Relaxed structures from a DFT study of an O vacancy holding one H in amorphous Al-Sn-Zn oxide (Al:Sn:Zn = 1:2:4)

They can include metastable forms and reference structures, such as a clean host or a free molecule. Learned potentials proposed many of the starting structures, and made any amorphous part.

A periodic cell (Al10HO94Sn20Zn40, net moment 1 μB), relaxed in r2SCAN:
165
Lattice="12.6336 0 0 0 12.6336 0 0 0 12.6336" pbc="T T T"
O 2.618 11.137 0.234
Al 7.215 10.762 0.363
Zn 8.19 0.87 0.525
O 4.747 6.563 0.461
Zn 1.791 9.335 0.605
O 5.682 9.91 0.649
O 4.795 0.195 0.674
O 2.011 1.481 0.654
O 4.757 3.629 0.695
O 10.225 6.963 0.698
O 0.812 7.785 0.752
O 11.939 2.684 0.918
O 1.201 4.571 1.031
O 7.738 5.332 1.057
Sn 9.83 8.906 1.216
Sn 6.744 3.461 1.261
Sn 1.329 12.278 1.353
Zn 10.254 3.375 1.536
Zn 4.91 8.163 1.47
Sn 4.281 11.034 1.544
Zn 4.163 1.81 1.553
O 7.783 11.953 1.557
O 8.492 2.555 1.746
Zn 1.292 6.286 1.743
Zn 4.268 5.212 1.798
O 10.649 10.562 1.819
Sn 1.031 2.777 1.962
O 3.333 9.251 2.055
O 0.751 10.509 2.144
O 8.269 8.487 2.424
Zn 7.406 6.607 2.58
O 0.377 0.831 2.669
O 5.988 1.96 2.67
O 2.923 2.669 2.71
O 2.983 12.031 2.782
H 10.162 0.979 2.94
O 6 4.625 2.859
Zn 6.732 0.07 2.965
O 11.174 8.344 3.012
Al 11.877 10.071 3.01
O 5.806 7.604 3.1
O 5.612 11.049 3.193
Al 11.599 0.528 3.618
O 10.37 3.652 3.56
O 3.415 5.428 3.554
O 1.181 6.747 3.576
Zn 6.691 9.368 3.58
Zn 2.17 9.902 3.578
Zn 8.95 2.135 3.725
O 0.68 3.628 3.757
Al 5.965 3.223 3.964
Zn 9.317 8.402 4.142
O 11.304 11.496 4.202
Zn 9.557 5.232 4.402
Zn 5.159 6.221 4.395
O 8.348 6.657 4.421
Zn 4.216 11.95 4.355
O 8.017 0.419 4.524
Sn 2.744 3.536 4.459
O 0.388 9.487 4.462
O 7.626 3.333 4.577
Sn 12.29 7.479 4.587
Al 11.829 3.548 4.727
O 8.351 10.077 4.723
O 11.755 1.624 4.947
Al 2.359 6.389 4.905
O 4.648 3.215 5.075
O 5.3 0.563 5.217
O 11.382 5.399 5.215
O 3.452 10.365 5.179
Sn 9.464 11.619 5.26
O 3.78 7.314 5.416
O 10.705 8.178 5.514
O 2.236 1.943 5.654
O 6.251 8.582 5.683
O 2.296 4.877 5.802
Al 6.872 0.474 5.94
O 6.255 5.448 5.873
O 1.097 7.192 6.031
Zn 12.38 10.606 6.003
Zn 4.129 1.67 6.317
Sn 4.345 8.945 6.34
O 0.899 12.078 6.37
Sn 0.44 1.397 6.542
O 12.389 3.415 6.485
Sn 7.65 3.878 6.523
Sn 7.421 6.962 6.484
O 9.702 3.256 6.57
Zn 7.374 9.953 6.686
Zn 2.498 11.184 6.842
O 7.273 1.895 6.851
O 8.793 5.526 6.902
O 10.438 10.673 6.89
O 7 11.748 7.027
O 8.537 8.498 7.179
Sn 10.951 4.808 7.281
Zn 1.689 4.113 7.403
Al 1.304 8.157 7.446
Sn 10.534 8.561 7.432
O 12.555 9.246 7.509
O 2.675 9.272 7.454
O 3.731 12.444 7.608
Zn 9.888 1.755 7.709
O 11.511 0.758 7.859
O 11.053 6.691 7.951
O 5.362 9.614 8.009
O 4.443 2.379 8.134
O 1.444 2.062 8.265
O 6.636 4.024 8.323
O 6.566 6.973 8.406
O 0.221 4.837 8.53
Zn 5.456 11.625 8.461
Zn 4.667 4.354 8.585
Zn 10.711 11.488 8.643
Zn 6.655 2.102 8.684
O 2.91 4.949 8.703
Sn 3.231 1.099 9.095
O 1.365 7.531 9.072
O 10.363 4.325 9.233
Al 6.053 8.469 9.241
O 8.765 1.765 9.287
O 10.705 8.944 9.371
Zn 0.073 3.162 9.456
O 6.375 0.478 9.556
Zn 12.588 0.555 9.631
Zn 7.139 5.486 9.572
Zn 0.113 9.425 9.603
Zn 10.769 6.272 9.813
O 7.377 9.393 9.834
O 12.259 11.317 9.806
Sn 1.476 5.673 9.955
Zn 2.852 8.345 10.235
O 4.15 12.001 10.23
Zn 8.288 0.032 10.269
O 9.604 11.272 10.275
O 1.758 0.575 10.401
O 4.782 7.98 10.384
O 11.563 2.064 10.494
O 5.31 5.168 10.531
Sn 9.637 3.014 10.633
Sn 9.145 9.244 10.637
O 9.117 7.071 10.687
O 4.067 2.017 10.876
O 1.238 3.798 10.944
O 8.12 4.447 10.937
O 1.616 9.634 10.872
Zn 2.4 11.384 10.92
O 12.304 6.085 11.036
O 2.721 6.529 11.229
Sn 5.451 0.469 11.405
Zn 5.219 3.512 11.423
Al 4.466 6.499 11.362
Zn 2.159 2.235 11.555
Zn 11.503 11.001 11.639
O 7.072 11.954 11.71
O 9.518 1.41 11.928
O 10.911 9.193 11.967
O 6.628 2.151 12.187
Sn 9.017 5.782 12.232
Zn 11.425 1.232 12.35
O 10.373 4.268 12.286
Zn 12.446 4.407 12.261
Zn 11.971 7.538 12.271
O 8.39 9.538 12.519
O 12.464 12.312 12.602

A periodic cell (Al10HO94Sn20Zn40, net moment 1 μB), relaxed in HSE06:
165
Lattice="12.6336 0 0 0 12.6336 0 0 0 12.6336" pbc="T T T"
O 2.597 11.133 0.248
O 4.736 6.578 0.444
Al 7.212 10.777 0.359
Zn 8.185 0.895 0.526
O 5.676 9.934 0.646
O 4.77 0.201 0.669
O 1.982 1.481 0.664
O 4.775 3.639 0.717
O 10.212 6.975 0.7
O 0.82 7.775 0.721
Zn 1.792 9.331 0.684
O 11.928 2.679 0.94
O 7.737 5.326 1.043
O 1.176 4.558 1.051
Sn 9.812 8.91 1.196
Sn 6.751 3.464 1.281
Sn 1.306 12.282 1.342
Zn 4.92 8.178 1.452
Sn 4.274 11.047 1.539
O 7.789 11.963 1.546
Zn 4.175 1.827 1.572
Zn 10.256 3.382 1.564
Zn 1.26 6.283 1.739
O 8.488 2.564 1.761
Zn 4.296 5.232 1.799
O 10.64 10.542 1.812
Sn 1.016 2.77 1.974
O 3.345 9.269 2.062
O 0.739 10.52 2.141
O 8.28 8.489 2.415
Zn 7.421 6.607 2.586
O 0.376 0.821 2.674
O 5.988 1.964 2.676
O 2.901 2.659 2.719
O 2.971 12.002 2.795
H 10.172 0.982 2.939
O 6.018 4.621 2.864
Zn 6.753 0.066 2.967
O 11.189 8.351 3.023
Al 11.867 10.078 3.002
O 5.811 7.603 3.081
O 5.615 11.057 3.174
O 3.415 5.428 3.547
Al 11.6 0.533 3.625
O 10.368 3.657 3.584
O 1.171 6.747 3.573
Zn 6.699 9.364 3.565
Zn 2.183 9.983 3.587
Zn 8.95 2.154 3.748
O 0.671 3.613 3.766
Al 5.957 3.224 3.97
Zn 9.333 8.399 4.136
O 11.288 11.498 4.19
Zn 5.155 6.236 4.398
O 8.354 6.667 4.418
Zn 4.248 11.944 4.356
O 8.025 0.411 4.533
Sn 2.732 3.537 4.455
Zn 9.581 5.251 4.471
O 0.395 9.518 4.458
O 7.605 3.32 4.599
Sn 12.322 7.532 4.579
Al 11.827 3.54 4.749
O 8.356 10.073 4.716
Al 2.363 6.391 4.886
O 11.762 1.616 4.959
O 4.628 3.214 5.062
O 5.305 0.569 5.238
O 3.478 10.372 5.2
Sn 9.465 11.608 5.248
O 11.394 5.368 5.261
O 3.774 7.32 5.414
O 10.727 8.156 5.518
O 2.227 1.968 5.676
O 6.241 8.568 5.685
O 2.291 4.886 5.782
Al 6.881 0.475 5.946
O 6.263 5.449 5.863
O 1.105 7.205 6.01
Zn 12.369 10.615 6.011
Zn 4.122 1.68 6.323
Sn 4.346 8.938 6.342
O 0.905 12.077 6.368
Sn 0.44 1.386 6.547
O 12.398 3.39 6.506
Sn 7.65 3.876 6.525
Sn 7.421 6.956 6.473
O 9.707 3.266 6.581
Zn 7.372 9.942 6.671
O 7.298 1.891 6.853
O 8.789 5.518 6.861
O 10.436 10.66 6.874
Zn 2.505 11.182 6.85
O 7.004 11.742 7.021
O 8.544 8.483 7.147
Sn 10.96 4.801 7.289
Zn 1.657 4.132 7.375
Al 1.311 8.148 7.436
Sn 10.53 8.545 7.426
O 2.679 9.261 7.443
O 12.557 9.23 7.506
O 3.727 12.434 7.636
Zn 9.895 1.764 7.716
O 11.504 0.748 7.843
O 11.022 6.682 7.954
O 5.36 9.598 8.003
O 4.433 2.36 8.149
O 1.424 2.001 8.284
O 6.631 4.016 8.307
O 6.584 6.966 8.392
O 0.203 4.836 8.53
Zn 5.466 11.627 8.462
Zn 4.649 4.329 8.593
Zn 10.689 11.469 8.641
Zn 6.683 2.094 8.682
O 2.882 4.901 8.703
O 1.388 7.487 9.037
Sn 3.238 1.084 9.111
O 10.358 4.317 9.226
Al 6.064 8.454 9.227
O 8.775 1.777 9.299
O 10.683 8.976 9.345
Zn 0.095 3.154 9.45
O 6.375 0.487 9.573
Zn 12.608 0.56 9.602
Zn 7.129 5.466 9.565
Zn 0.124 9.472 9.56
Zn 10.769 6.253 9.814
O 7.387 9.368 9.823
O 12.233 11.339 9.806
Sn 1.472 5.66 9.947
Zn 2.855 8.324 10.194
O 4.163 12.019 10.246
Zn 8.295 0.052 10.294
O 9.585 11.266 10.281
O 1.773 0.57 10.413
O 4.794 7.965 10.365
O 11.563 2.071 10.488
O 5.304 5.154 10.526
Sn 9.649 3.022 10.634
Sn 9.142 9.239 10.633
O 9.138 7.073 10.711
O 1.641 9.646 10.781
O 4.071 2.017 10.885
O 1.237 3.798 10.945
O 8.143 4.455 10.932
Zn 2.422 11.377 10.93
O 12.313 6.086 11.031
O 2.729 6.516 11.198
Al 4.467 6.497 11.346
Sn 5.449 0.481 11.412
Zn 5.211 3.514 11.45
Zn 2.158 2.226 11.562
Zn 11.464 11.019 11.624
O 7.06 11.971 11.717
O 9.514 1.428 11.921
O 10.891 9.197 11.955
O 6.621 2.157 12.216
Sn 9.023 5.779 12.236
Zn 11.429 1.251 12.345
O 10.373 4.273 12.292
Zn 12.448 4.406 12.261
Zn 11.961 7.548 12.258
O 8.381 9.549 12.51
O 12.435 12.31 12.615

A periodic cell (Al10HO94Sn20Zn40, charge -1), relaxed in r2SCAN:
165
Lattice="12.6336 0 0 0 12.6336 0 0 0 12.6336" pbc="T T T"
O 12.367 12.247 0.07
O 2.574 11.109 0.301
Al 7.241 10.68 0.414
Zn 8.159 0.883 0.544
O 4.736 6.6 0.477
O 10.407 6.802 0.51
O 0.936 7.711 0.607
O 1.993 1.454 0.654
O 4.766 3.672 0.689
O 5.668 9.94 0.712
O 4.818 0.213 0.759
Zn 1.771 9.318 0.815
O 11.917 2.628 0.899
O 7.751 5.288 0.919
O 1.159 4.561 0.999
Sn 6.771 3.474 1.215
Sn 9.989 8.658 1.211
Sn 1.26 12.277 1.403
Zn 4.106 1.887 1.481
Zn 10.255 3.438 1.477
Zn 4.898 8.194 1.482
Sn 4.238 11.06 1.611
Zn 1.247 6.265 1.747
O 7.794 11.843 1.738
O 8.503 2.515 1.768
Zn 4.271 5.25 1.792
Sn 0.992 2.772 1.947
O 10.42 10.448 2.064
O 0.671 10.489 2.137
O 3.335 9.272 2.168
H 9.995 0.452 2.442
O 8.518 8.075 2.389
Zn 7.335 6.522 2.527
O 5.948 2.092 2.653
O 2.898 2.693 2.705
O 0.407 0.859 2.763
O 6.104 4.746 2.805
O 11.355 8.326 2.911
O 2.914 11.989 2.887
Zn 6.472 0.246 3.02
O 5.856 7.684 3.098
Al 11.903 10.093 3.142
O 10.412 4.266 3.208
O 5.559 11.122 3.245
Sn 9.269 11.685 3.214
O 3.468 5.465 3.553
O 1.23 6.817 3.552
O 0.65 3.61 3.732
Zn 2.182 9.964 3.72
Zn 8.998 2.295 3.808
Zn 6.514 9.412 3.832
Al 5.996 3.366 3.941
Al 11.914 0.634 4.084
O 10.862 2.012 4.213
Zn 9.257 8.419 4.183
O 11.285 11.583 4.178
O 8.086 0.432 4.332
Zn 9.582 5.544 4.258
O 8.387 10.221 4.348
Sn 2.757 3.582 4.45
Zn 5.164 6.352 4.442
Al 11.673 3.696 4.493
O 0.386 9.57 4.546
Zn 4.213 11.976 4.498
O 7.621 3.425 4.597
Sn 12.305 7.49 4.59
O 8.298 6.768 4.718
Al 2.378 6.433 4.905
O 4.688 3.283 5.044
O 5.446 0.616 5.182
O 11.414 5.546 5.166
O 3.46 10.403 5.289
O 3.772 7.399 5.417
O 10.73 8.319 5.465
O 6.228 8.673 5.697
Al 7.079 0.475 5.842
O 2.369 2.127 5.84
O 2.27 4.917 5.785
O 6.218 5.54 5.896
O 1.101 7.215 6.003
Zn 12.167 10.691 6.089
O 12.233 3.312 6.217
Zn 4.268 1.73 6.306
Sn 0.401 1.225 6.407
Sn 4.385 8.983 6.448
Zn 8.346 10.401 6.432
O 9.643 3.578 6.493
Sn 7.621 4.048 6.538
Sn 7.328 7.119 6.615
O 7.566 1.88 6.793
O 7.134 11.754 6.925
O 0.811 11.868 6.928
O 10.316 10.608 7.003
Zn 2.483 11.088 7.04
Sn 11.184 4.769 7.212
O 8.553 8.611 7.183
Zn 1.852 3.793 7.301
Zn 9.677 1.862 7.465
O 8.444 5.666 7.49
Al 1.308 8.101 7.46
Sn 10.547 8.559 7.457
O 2.686 9.187 7.519
O 12.549 9.17 7.556
O 3.836 12.343 7.613
O 11.226 0.795 7.748
O 11.062 6.649 7.858
O 5.271 9.68 8.142
O 1.275 1.855 8.225
O 4.517 2.243 8.175
O 6.584 3.904 8.303
O 0.365 4.713 8.31
Zn 5.668 11.596 8.331
O 6.367 7.096 8.442
Zn 6.75 1.982 8.625
Zn 10.605 11.678 8.586
Zn 4.74 4.294 8.659
O 2.947 4.639 8.701
O 1.481 7.345 9.001
Sn 3.294 0.96 9.103
O 8.757 1.756 9.244
O 10.598 4.221 9.19
Zn 7.33 5.521 9.323
Al 5.966 8.56 9.349
Zn 0.043 0.577 9.389
Zn 12.564 3.159 9.392
O 10.727 8.793 9.46
Zn 0.082 9.592 9.498
O 6.452 0.375 9.601
Zn 10.774 6.297 9.729
O 12.161 11.418 9.765
Sn 1.542 5.525 9.853
O 7.31 9.398 10.036
Zn 2.778 8.26 10.245
O 9.6 11.212 10.337
O 4.17 11.979 10.338
Zn 8.377 0.065 10.369
O 1.788 0.511 10.393
O 11.565 1.945 10.476
Sn 9.692 2.952 10.548
O 5.383 5.187 10.538
O 4.72 8.036 10.502
O 9.084 7.046 10.631
Sn 9.139 9.206 10.673
O 1.574 9.642 10.721
O 8.21 4.419 10.763
O 4.087 1.991 10.914
O 1.175 3.71 10.877
O 12.344 6.024 10.897
Zn 2.418 11.328 10.966
O 2.753 6.374 11.171
Sn 5.471 0.456 11.44
Zn 5.186 3.532 11.394
Al 4.487 6.486 11.365
Zn 2.112 2.16 11.506
Zn 11.441 11.049 11.542
O 9.473 1.316 11.867
O 7.147 12.04 11.925
Sn 9.058 5.701 12.118
Zn 12.123 7.54 12.067
O 10.998 9.202 12.077
O 6.631 2.154 12.203
O 10.394 4.171 12.189
Zn 12.442 4.396 12.203
Zn 11.415 1.199 12.316
O 8.471 9.494 12.624

A periodic cell (Al10HO94Sn20Zn40, charge -1), relaxed in HSE06:
165
Lattice="12.6336 0 0 0 12.6336 0 0 0 12.6336" pbc="T T T"
O 12.392 12.252 0.041
O 2.572 11.119 0.33
Al 7.256 10.67 0.434
O 4.703 6.602 0.468
O 10.403 6.807 0.506
Zn 8.224 0.889 0.598
O 1.988 1.461 0.624
O 0.939 7.714 0.59
O 4.809 3.669 0.718
O 5.673 9.959 0.731
O 4.854 0.21 0.834
O 11.926 2.631 0.893
O 7.756 5.277 0.911
Zn 1.759 9.316 0.882
O 1.158 4.559 0.989
Sn 9.995 8.656 1.206
Sn 6.795 3.475 1.263
Sn 1.256 12.29 1.394
Zn 4.123 1.902 1.51
Zn 10.277 3.447 1.493
Zn 4.903 8.198 1.467
Sn 4.232 11.058 1.634
Zn 1.22 6.268 1.74
O 8.518 2.528 1.8
Zn 4.291 5.253 1.8
O 7.798 11.838 1.753
Sn 0.999 2.776 1.924
O 10.405 10.442 2.063
O 0.657 10.515 2.135
O 3.339 9.282 2.18
H 9.966 0.45 2.432
O 8.543 8.065 2.385
Zn 7.346 6.529 2.538
O 0.412 0.866 2.743
O 5.958 2.1 2.683
O 2.883 2.69 2.709
O 6.124 4.747 2.819
O 11.368 8.338 2.901
O 2.907 11.977 2.901
Zn 6.477 0.24 3.019
O 5.855 7.686 3.085
Al 11.894 10.106 3.135
O 10.421 4.314 3.198
Sn 9.273 11.681 3.219
O 5.55 11.126 3.258
O 1.221 6.821 3.546
O 3.465 5.46 3.554
O 0.646 3.612 3.7
Zn 2.179 10.016 3.74
Zn 8.976 2.288 3.834
Zn 6.496 9.41 3.847
Al 5.979 3.378 3.962
Al 11.907 0.652 4.056
O 10.855 2.032 4.144
Zn 9.259 8.421 4.183
O 11.268 11.603 4.15
O 8.075 0.424 4.339
Zn 9.602 5.568 4.293
O 8.388 10.224 4.336
Al 11.668 3.719 4.448
Zn 5.145 6.37 4.447
Sn 2.726 3.578 4.451
O 0.378 9.592 4.536
Zn 4.22 11.977 4.513
O 7.595 3.414 4.625
Sn 12.311 7.512 4.58
O 8.287 6.777 4.718
Al 2.366 6.429 4.896
O 4.657 3.289 5.04
O 5.427 0.618 5.238
O 11.423 5.587 5.152
O 3.463 10.413 5.316
O 3.752 7.399 5.428
O 10.741 8.327 5.456
O 6.195 8.655 5.697
Al 7.074 0.485 5.848
O 2.234 4.915 5.768
O 2.339 2.14 5.851
O 6.219 5.545 5.886
O 1.1 7.237 5.983
Zn 12.175 10.691 6.095
O 12.177 3.34 6.16
Zn 4.232 1.767 6.322
Sn 0.29 1.237 6.397
Zn 8.396 10.405 6.4
O 9.613 3.612 6.492
Sn 7.601 4.064 6.543
Sn 4.364 8.977 6.454
Sn 7.316 7.123 6.612
O 7.566 1.882 6.803
O 7.191 11.759 6.918
O 0.811 11.895 6.912
O 10.332 10.583 7
O 8.554 8.604 7.146
Zn 2.48 11.114 7.074
Sn 11.178 4.781 7.179
Zn 1.805 3.763 7.288
Zn 9.618 1.871 7.449
Al 1.311 8.098 7.449
Sn 10.541 8.553 7.448
O 8.415 5.671 7.483
O 2.679 9.193 7.519
O 12.545 9.154 7.549
O 11.114 0.748 7.663
O 3.919 12.239 7.706
O 11.003 6.642 7.84
O 5.282 9.633 8.14
O 1.001 1.937 8.161
O 4.518 2.214 8.199
O 6.564 3.903 8.292
O 0.336 4.769 8.271
Zn 5.792 11.517 8.304
O 6.37 7.076 8.44
Zn 6.768 1.983 8.64
Zn 10.588 11.684 8.578
Zn 4.718 4.3 8.681
O 2.918 4.611 8.676
O 1.497 7.329 8.973
Sn 3.592 0.818 9.239
O 10.594 4.199 9.166
Zn 0.101 0.572 9.327
O 8.739 1.762 9.277
Zn 12.517 3.174 9.342
Zn 7.348 5.506 9.305
Al 5.972 8.526 9.356
O 10.708 8.809 9.442
Zn 0.083 9.633 9.463
O 6.396 0.384 9.631
Zn 10.773 6.27 9.712
Sn 1.529 5.513 9.816
O 12.155 11.453 9.757
O 7.322 9.366 10.023
Zn 2.77 8.244 10.225
O 1.898 0.526 10.271
O 9.593 11.199 10.335
Zn 8.41 0.089 10.409
O 11.549 1.935 10.458
O 5.355 5.16 10.542
O 4.721 8.013 10.502
O 4.236 11.926 10.523
Sn 9.707 2.952 10.551
O 9.105 7.04 10.651
Sn 9.143 9.196 10.674
O 1.586 9.657 10.666
O 1.161 3.702 10.836
O 8.23 4.421 10.759
O 12.346 6.026 10.878
O 4.163 1.954 10.977
Zn 2.413 11.325 11.001
O 2.74 6.355 11.133
Zn 2.115 2.15 11.447
Zn 5.237 3.523 11.437
Al 4.465 6.468 11.358
Sn 5.545 0.448 11.548
Zn 11.426 11.057 11.529
O 9.483 1.323 11.877
O 7.199 12.027 11.943
Sn 9.066 5.695 12.122
Zn 12.119 7.536 12.06
O 10.987 9.204 12.072
O 10.395 4.172 12.186
Zn 12.457 4.393 12.176
Zn 11.445 1.214 12.292
O 6.668 2.141 12.268
O 8.47 9.479 12.623

A periodic cell (Al10HO94Sn20Zn40, charge +1), relaxed in r2SCAN:
165
Lattice="12.6336 0 0 0 12.6336 0 0 0 12.6336" pbc="T T T"
O 12.526 12.12 0.213
Al 7.245 10.63 0.328
O 2.659 10.897 0.373
O 4.795 6.662 0.519
O 4.734 0.222 0.649
O 4.731 3.546 0.609
Zn 8.206 0.889 0.678
O 1.868 1.413 0.724
O 7.748 5.168 0.73
O 10.478 6.536 0.655
O 5.732 9.839 0.764
O 1.285 7.383 0.928
Sn 6.702 3.386 1.048
Sn 9.981 8.49 1.091
O 0.812 4.335 1.194
Zn 1.909 9.101 1.163
O 11.553 2.14 1.497
Sn 1.411 12.135 1.543
Zn 4.14 1.855 1.571
Zn 10.136 3.578 1.622
Zn 4.362 5.136 1.621
Zn 4.95 8.184 1.587
Sn 4.349 11.056 1.596
O 7.767 11.82 1.585
O 8.477 2.548 1.807
O 10.516 10.223 1.955
Sn 0.954 2.573 2.137
Zn 1.565 5.905 2.09
O 0.729 10.324 2.148
H 11.297 1.545 2.226
Zn 7.27 6.424 2.3
O 8.495 7.928 2.264
O 3.48 9.27 2.394
O 5.966 2.085 2.671
O 6.157 4.748 2.706
O 2.867 2.595 2.801
O 3.089 12.142 2.779
O 0.504 0.669 2.929
O 11.297 8.114 3.042
Sn 9.435 11.677 3.013
Zn 6.591 0.249 3.055
Al 11.978 9.836 3.113
O 5.949 7.643 3.152
O 5.633 11.15 3.23
O 3.386 5.404 3.3
O 10.29 3.899 3.556
Zn 6.584 9.45 3.771
Zn 9.062 2.221 3.908
Al 6.09 3.42 3.891
O 0.658 3.543 3.9
O 1.165 6.544 3.861
Zn 9.288 8.287 4.064
Zn 2.431 9.332 4.062
O 11.394 11.234 4.143
O 8.468 10.145 4.197
Al 12.101 0.23 4.274
Zn 4.959 6.455 4.32
O 7.989 0.671 4.398
Sn 2.781 3.695 4.425
Zn 4.208 11.949 4.406
O 11.105 1.66 4.468
O 0.51 9.287 4.577
Al 11.694 3.421 4.694
O 7.647 3.672 4.725
Zn 9.38 5.166 4.675
Sn 12.208 7.331 4.728
O 8.375 6.733 4.927
O 4.719 3.317 4.958
O 3.554 7.708 5.215
O 5.38 0.493 5.298
Al 2.239 6.545 5.261
O 11.435 5.409 5.351
O 3.481 10.475 5.406
O 10.707 8.334 5.556
O 6.201 8.841 5.646
O 0.449 12.404 5.675
Al 7.047 0.591 5.896
O 2.304 2.252 5.87
O 2.693 5.013 5.947
O 5.897 5.695 5.962
Zn 12.03 10.606 5.969
Zn 4.229 1.777 6.109
Zn 8.453 10.451 6.163
O 0.953 7.137 6.33
O 12.171 3.089 6.441
Sn 7.197 7.254 6.533
Sn 4.452 9.039 6.61
O 9.574 3.814 6.673
Sn 7.477 4.059 6.729
Zn 2.283 11.027 6.816
Sn 0.74 1.326 6.918
O 7.27 2.045 6.878
O 7.451 11.871 6.889
O 10.309 10.679 7.028
O 8.424 8.697 7.249
Sn 11.341 4.845 7.369
Zn 2.162 3.933 7.474
Sn 10.423 8.621 7.491
O 2.648 9.239 7.542
Al 1.229 8.223 7.646
O 12.511 9.371 7.627
Zn 10.257 2.141 7.663
Zn 4.77 5.515 7.662
O 7.919 5.81 7.772
O 1.983 12.498 7.843
O 5.264 7.492 7.86
O 11.73 0.805 8.022
O 4.402 1.657 7.971
O 10.922 6.687 8.028
O 6.12 3.99 8.342
O 0.554 4.852 8.319
O 5.288 10.061 8.252
Zn 6.229 2.012 8.523
O 1.596 2.326 8.5
Zn 6.671 11.41 8.587
Zn 10.194 11.826 8.634
O 3.306 4.869 8.826
O 10.892 3.674 9.04
Sn 3.091 0.908 9.2
O 9.291 1.317 9.192
O 1.347 7.491 9.202
Al 5.486 8.63 9.293
Zn 0.112 3.113 9.532
O 10.566 8.868 9.511
Zn 12.434 9.941 9.488
O 8.542 10.922 9.523
O 6.54 0.547 9.643
Zn 7.188 5.325 9.574
Zn 12.462 0.42 9.888
Sn 1.599 5.62 9.918
Zn 11.033 6.905 9.96
O 7.028 8.358 9.96
Zn 4.541 3.94 10.157
O 11.454 11.456 10.168
O 4.066 12.103 10.335
Sn 8.738 9.084 10.429
Zn 8.335 0.023 10.504
O 1.632 0.546 10.589
Sn 9.857 2.689 10.599
O 8.481 4.217 10.649
O 5.533 5.529 10.592
O 4.374 8.288 10.594
Zn 2.433 8.404 10.597
O 4.033 2.158 10.722
O 9.22 7.01 10.763
O 1.223 9.894 10.812
O 11.787 2.011 10.928
O 1.342 3.822 10.947
O 12.394 6.013 10.981
Zn 2.426 11.396 11.133
O 2.756 6.413 11.289
Sn 5.478 0.549 11.408
Al 4.497 6.688 11.43
Zn 2.185 2.21 11.649
O 6.932 11.761 11.692
O 9.494 1.044 11.882
Zn 12.05 10.539 11.998
Sn 9.201 5.53 12.074
Zn 12.476 4.367 12.167
O 6.804 1.908 12.275
O 10.509 3.965 12.325
O 11.342 8.836 12.256
O 8.559 9.511 12.417
Zn 11.351 0.89 12.5
Zn 12.358 7.192 12.565
